Simulation summary

crystal	symmetry	case	method	result
cubic HfN	Fm-3m, No. 225	isolated [100] wire in vacuum, 0.44 nm in diameter,, 6 atoms per repeat, as Hf3N3	r²SCAN	fraction of bulk bonds broken in the ideal cut (bond cutoff 2.7 Å) 44 %; fraction of undercoordinated atoms in the ideal bulk-cut structure 100 %
cubic AuAl2	Fm-3m, No. 225	isolated [110] wire in vacuum, 0.47 nm in diameter,, 4 atoms per repeat, as Al3Au	r²SCAN	fraction of bulk bonds broken in the ideal cut (bond cutoff 3.12 Å) 58 %; fraction of undercoordinated atoms in the ideal bulk-cut structure 100 %
Al3Ir	P63/mmc	free-standing 0.6 nm diameter [2-1-10] nanowire, 8 atoms per repeat, as Al6Ir2	r²SCAN	fraction of bulk bonds broken in the ideal cut (bond cutoff 3.06 Å) 43 %; fraction of undercoordinated atoms in the ideal bulk-cut structure 100 %
trigonal Pt2Al3	P-3m1, No. 164	isolated [0001] wire in vacuum, 0.62 nm in diameter,, 10 atoms per repeat, as Al6Pt4	r²SCAN	fraction of bulk bonds broken in the ideal cut (bond cutoff 3.09 Å) 43 %; fraction of undercoordinated atoms in the ideal bulk-cut structure 100 %